First-principles data

a free-standing (100) film of 8 cation layers cut from tetragonal (P42/nmc) ZrO2, indexed on a 3.6 × 3.6 × 5.2 Å cell, with 3 × (O replaced by 2 F) on each face per 37 Å² cell by r2SCAN+rVV10 (remark: the same calculation in HSE06 missed its lab check; it may have no barrier to the lower form; only metastable; the k-mesh can miss a band edge) → bulk-referenced ionization potential on the side with the higher vacuum level 9.96 eV, IE from the bulk valence band edge (lower-E_vac face) 9.84 eV
(101) surface of α-cristobalite SiO2 with 4.9 Q³ silanols/nm², band of the rock of CH3 bonded to C (mixed with the wag of CH2 bonded to C and Si; C-C stretch of CH2 bonded to C and Si; the higher in wavenumber of 2 such; one mode per cell) at the reacting site after the step O-H* + Si(nPr)Cl3 → O-Si(nPr)Cl2* + HCl, lateral cell size 1.6 nm² by PBEsol (remark: not checked against measurements; the product may have lower forms; rough, from few k-points) → in-plane IR intensity per cell (x + y) 35 km/mol
InGaZnO4 (amorphous), O atom (bonded to 2 Ga and 1 Zn; 3.46 Å from the defect) at an O vacancy (charge 0; the missing O was bonded to 1 Ga and 2 Zn; nearest metals Zn at 1.6 Å, Ga at 1.7 Å, Zn at 1.8 Å, Zn at 2.7 Å and Zn at 3.3 Å) by LAK on r2SCAN geometries (remark: such values missed their lab check; a learned potential made the glass) → ¹⁷O QCC (C_Q) 4.40 MHz
formation of Al(Cp)* and N(CH3)2* from Al(N(CH3)2)(Cp)* over the mixed Al/Ni-terminated (110) facet of NiAl by r2SCAN+rVV10//rev-vdW-DF2 (remark: this method puts whole depositions too far uphill) → surface reaction energy ΔE, each adsorbate in its own cell 0.34 eV